DFT results

At the r2SCAN level, Ptᵢ in 4H-silicon carbide (net spin 0 μB at charge +2 and 1 μB at charge +1) (remark: such barriers missed their lab check, and real ones can be far lower) shows a classical hole capture barrier at charge +1 from the configuration coordinate diagram of 0.05 eV and a Marcus-theory energy barrier to hole capture, initial charge +1 of 0.02 eV. According to HISS, La on Hf's site next to interstitial H in monoclinic HfO2 [P21/c] (net spin 0 μB at charge 0 and 1 μB at charge -1) (remark: one charge is never the lowest (negative U); from an extrapolated curve; such barriers missed their lab check, and real ones can be far lower) has an Eb,n (classical, CC diagram, q = 0 before capture) of 0.13 eV and a nonradiative electron capture barrier in the Marcus approximation, charge state 0 before capture of 0.15 eV. According to HISS, Se on Si's site next to a vacancy of Si in diamond cubic Si [Fd-3m] (net spin 1 μB at charge +1 and 2 μB at charge 0) (remark: the spin is unsure; the carrier changes its orbital on the way; from an extrapolated curve; such barriers missed their lab check, and real ones can be far lower) has an Eb,n (classical, CC diagram, q = +1 before capture) of 0.24 eV and a classical hole capture barrier at charge 0 from the configuration coordinate diagram of 0.27 eV. At the HSE06 level, C(Si) in alpha-quartz silica (net spin 1 μB at charge -1 and 0 μB at charge -2) (remark: it has rearranged away from the named sites; one charge is never the lowest (negative U); the same atoms are lower as another defect; a lower electronic state was found; such barriers missed their lab check, and real ones can be far lower) shows an Eb,n (classical, CC diagram, q = -1 before capture) of 0.33 eV and a nonradiative electron capture barrier in the Marcus approximation, charge state -1 before capture of 0.29 eV. According to DD-r2SCAN, Li(In) in bixbyite indium oxide (on the In site with 6 O neighbours at a mean 2.19 Å, net spin 1 μB at charge -1 and 0 μB at charge -2) (remark: one charge is never the lowest (negative U); such barriers missed their lab check, and real ones can be far lower) has an Eb,n (classical, CC diagram, q = -1 before capture) of 0.02 eV and a nonradiative electron capture barrier in the Marcus approximation, charge state -1 before capture of 0.03 eV. According to DD-r2SCAN, interstitial Pt in beta-Si3N4 [P63/m] (net spin 1 μB at charge +1 and 0 μB at charge 0) (remark: the carrier changes its orbital on the way; one vibration describes it poorly; from an extrapolated curve; such barriers missed their lab check, and real ones can be far lower) has a classical hole capture barrier at charge 0 from the configuration coordinate diagram of 0.55 eV. At the HISS level, Ag(Ga) in wurtzite gallium nitride (net spin 3 μB at charge +1 and 2 μB at charge 0) (remark: such barriers missed their lab check, and real ones can be far lower) shows a classical hole capture barrier at charge 0 from the configuration coordinate diagram of 0.22 eV and a Marcus-theory energy barrier to hole capture, initial charge 0 of 0.19 eV. According to HISS, a vacancy of Ga in InGaZnO4 [P2/m] (with its cations ordered, net spin 1 μB at charge 0 and 0 μB at charge -1) (remark: one charge is never the lowest (negative U); the same atoms are lower as another defect; such barriers missed their lab check, and real ones can be far lower) has an Eb,n (classical, CC diagram, q = 0 before capture) of 0.00 eV, a nonradiative electron capture barrier in the Marcus approximation, charge state 0 before capture of 0.00 eV and a Marcus-theory energy barrier to hole capture, initial charge -1 of 0.10 eV. At the HISS level, Cu(Ge) in alpha-germanium (net spin 1 μB at charge -2 and 0 μB at charge -3) (remark: such barriers missed their lab check, and real ones can be far lower) shows an Eb,n (classical, CC diagram, q = -2 before capture) of 0.12 eV, a nonradiative electron capture barrier in the Marcus approximation, charge state -2 before capture of 0.11 eV and a Marcus-theory energy barrier to hole capture, initial charge -3 of 0.92 eV. At the HISS level, Ti on Ga's site in zinc-blende GaAs [F-43m] (net spin 0 μB at charge +1 and 1 μB at charge 0) (remark: such barriers missed their lab check, and real ones can be far lower) shows a classical hole capture barrier at charge 0 from the configuration coordinate diagram of 0.01 eV and a Marcus-theory energy barrier to hole capture, initial charge 0 of 0.01 eV. According to HSE06, Co(Hf) in HZO (HfZrO₄) [Pc, monoclinic] (net spin 3 μB at charge -2 and 2 μB at charge -3) (remark: such barriers missed their lab check, and real ones can be far lower) has an Eb,n (classical, CC diagram, q = -2 before capture) of 0.23 eV. According to r2SCAN, interstitial C in wurtzite AlN [P63mc] (net spin 1 μB at charge -1 and 0 μB at charge -2, in a metastable form at charge -1) (remark: such barriers missed their lab check, and real ones can be far lower) has an Eb,n (classical, CC diagram, q = -1 before capture) of 0.01 eV, a nonradiative electron capture barrier in the Marcus approximation, charge state -1 before capture of 0.01 eV and a Marcus-theory energy barrier to hole capture, initial charge -2 of 2.19 eV.